tetragonal Hf2Sn (I4/mcm, No. 140) | SCAN (remark: doubtful) | electronic density of states near the Fermi level (within about 0.2 eV): 0.330 states/eV per atom
tetragonal Sr4Hg5La (P4/mmm, No. 123) | DFT (r2SCAN) | electronic density of states near the Fermi level (within about 0.2 eV): 0.677 states/eV per atom
hexagonal ScTe (P63/mmc, No. 194), +1.5% biaxial strain in (10-10), no Poisson relaxation | HISS (remark: doubtful: the k-mesh, or the interpolation on it, may be too coarse) | electronic density of states near the Fermi level (within about 0.2 eV): 0.447 states/eV per atom
tetragonal HfAgSiAs (P4/nmm, No. 129) | DFT (PBEsol) | electronic density of states near the Fermi level (within about 0.2 eV): 0.214 states/eV per atom
orthorhombic Pd4NiCuSn2 (Pmmm, No. 47), sheared by +3% between the [010] and [001] axes | DFT (PBEsol) | electronic density of states near the Fermi level (within about 0.2 eV): 0.395 states/eV per atom | E_strain: 3.241 meV atom⁻¹ | τ: 2.325 GPa
tetragonal LaNiRhSn2 (P4/nmm, No. 129), (001)-plane biaxial strain: -1.5% | DFT (PBEsol) (remark: doubtful) | electronic density of states near the Fermi level (within about 0.2 eV): 0.511 states/eV per atom
tetragonal Y2Au2In (P4/mbm, No. 127) | WC | electronic density of states near the Fermi level (within about 0.2 eV): 0.684 states/eV per atom
tetragonal Sc5PSe4 (I4/m, No. 87), uniaxial strain ∥ [100]: +1.6% | vdW-DF-cx | electronic density of states near the Fermi level (within about 0.2 eV): 0.498 states/eV per atom
rhombohedral Mo3Ru3Ga2 (R3m, No. 160), (0001)-plane biaxial strain: +2% | DFT (r2SCAN) | electronic density of states near the Fermi level (within about 0.2 eV): 0.339 states/eV per atom | E_strain: 14.67 meV atom⁻¹ | average in-plane stress (tensile positive): 7.924 GPa
MnB4 (Pnnm), +3% biaxial strain in the (100) plane, other dimensions held | DFT (r2SCAN) | electronic density of states near the Fermi level (within about 0.2 eV): 0.109 states/eV per atom | spin polarisation near the Fermi level: 1.94 % | largest local spin magnetic moment μ_spin: 0.821 Bohr magnetons
orthorhombic NiPdSe2 (Pnnm, No. 58) | DFT (r2SCAN) | electronic density of states near the Fermi level (within about 0.2 eV): 0.525 states/eV per atom
hexagonal HfAuB4 (P6/mmm, No. 191) | WC | electronic density of states near the Fermi level (within about 0.2 eV): 0.325 states/eV per atom
Sr2LiAgIn4Pb2 (Amm2) | DFT (r2SCAN) | electronic density of states near the Fermi level (within about 0.2 eV): 0.176 states/eV per atom
hexagonal Fe2CoNi (P-6m2, No. 187) | DFT (LDA) | electronic density of states near the Fermi level (within about 0.2 eV): 1.649 states/eV per atom | mean magnitude of the group velocity on the Fermi surface: 2.109 10⁵ m/s | spin polarisation near the Fermi level: 14.26 % | largest local spin magnetic moment μ_spin: 1.888 Bohr magnetons
cubic Fe3In (Pm-3n, No. 223) | DFT (LDA) | electronic density of states near the Fermi level (within about 0.2 eV): 0.660 states/eV per atom | spin polarisation near the Fermi level: -32.38 % | largest local spin magnetic moment μ_spin: 2.363 Bohr magnetons
monoclinic MnCr2Co3 (C2/m, No. 12) | DFT (PBEsol) | electronic density of states near the Fermi level (within about 0.2 eV): 1.046 states/eV per atom | G_H: 164.1 GPa | E_Hill: 415.3 GPa | VRH Poisson's ratio: 0.266 | polycrystalline longitudinal sound velocity: 7.556 km/s | speed of sound (shear waves, polycrystal): 4.268 km/s
BaVNiP2 (I-4m2), +1% biaxial strain in the (001) plane | SCAN | electronic density of states near the Fermi level (within about 0.2 eV): 0.317 states/eV per atom | spin polarisation near the Fermi level: 57.50 % | largest local spin magnetic moment μ_spin: 1.274 Bohr magnetons
monoclinic Ba2Ag2TiSe4S (Cm, No. 8) | DFT (PBEsol) | electronic density of states near the Fermi level (within about 0.2 eV): 0.133 states/eV per atom
tetragonal Cu3CS4 (I-42m, No. 121), uniaxial strain ∥ [001]: +0.5% | DFT (PBEsol) (remark: doubtful: the average over energy may be far from the value at the Fermi level itself, and can even change the other way) | electronic density of states near the Fermi level (within about 0.2 eV): 0.615 states/eV per atom
monoclinic Sr2Ca3Ir2 (C2/m, No. 12) | DFT (PBEsol) | electronic density of states near the Fermi level (within about 0.2 eV): 0.470 states/eV per atom | G_H: 19.13 GPa | E_Hill: 49.22 GPa | VRH Poisson's ratio: 0.286 | polycrystalline longitudinal sound velocity: 3.335 km/s | speed of sound (shear waves, polycrystal): 1.824 km/s
orthorhombic CoPtNi3Al3 (Amm2, No. 38), (010)-plane biaxial strain: +1.5% | BEEF-vdW | electronic density of states near the Fermi level (within about 0.2 eV): 0.626 states/eV per atom
tetragonal Sr4Zn (I4/mmm, No. 139), (100)-plane biaxial strain: +2.4% | BEEF-vdW | electronic density of states near the Fermi level (within about 0.2 eV): 1.121 states/eV per atom | E_strain: 5.775 meV atom⁻¹ | average in-plane stress (tensile positive): 0.844 GPa
tetragonal Sc3TiPd4 (I4/mmm, No. 139), (001)-plane biaxial strain: -2% | DFT (PBEsol) | electronic density of states near the Fermi level (within about 0.2 eV): 0.952 states/eV per atom | E_strain: 4.892 meV atom⁻¹ | average in-plane stress (tensile positive): -2.106 GPa
cubic Zn6NAsBi2 (Fm-3m, No. 225) | vdW-DF-C09 | electronic density of states near the Fermi level (within about 0.2 eV): 0.396 states/eV per atom
monoclinic Ca2Pd6Ga (C2/m, No. 12) | rev-vdW-DF2 | electronic density of states near the Fermi level (within about 0.2 eV): 0.382 states/eV per atom
cubic CrIr7 (Fm-3m, No. 225) | DFT (PBEsol) | electronic density of states near the Fermi level (within about 0.2 eV): 0.895 states/eV per atom | spin polarisation near the Fermi level: 11.05 % | G_H: 234.3 GPa | E_Hill: 577.5 GPa | elastic stiffness coefficient c11: 606.0 GPa | elastic stiffness coefficient c12: 236.4 GPa
Mo2IrCo5 (Amm2), +0.75% shear strain between [010] and [100] | DFT (PBEsol) | electronic density of states near the Fermi level (within about 0.2 eV): 0.843 states/eV per atom | spin polarisation near the Fermi level: 4.51 % | largest local spin magnetic moment μ_spin: 0.552 Bohr magnetons | E_strain: 0.266 meV atom⁻¹ | τ: 0.983 GPa
Ga4AlN2As3 (R3m) | AM05 | electronic density of states near the Fermi level (within about 0.2 eV): 0.071 states/eV per atom
Cu7AgIn (Imm2) | TM | electronic density of states near the Fermi level (within about 0.2 eV): 0.306 states/eV per atom
hexagonal TaSnS4 (P-6m2, No. 187) | rev-vdW-DF2 | electronic density of states near the Fermi level (within about 0.2 eV): 0.540 states/eV per atom
trigonal Ba2Li6In (P-3m1, No. 164), uniaxial strain ∥ [0001]: -1.5% | hybrid DFT (HSE06) (remark: doubtful: the k-mesh, or the interpolation on it, may be too coarse) | electronic density of states near the Fermi level (within about 0.2 eV): 0.503 states/eV per atom | E_strain: 0.360 meV atom⁻¹ | σ (uniaxial, tension positive): -0.114 GPa
Co2CuAl4 (C2/m) | HSE12s | electronic density of states near the Fermi level (within about 0.2 eV): 0.257 states/eV per atom | spin polarisation near the Fermi level: -17.34 % | largest local spin magnetic moment μ_spin: 1.796 Bohr magnetons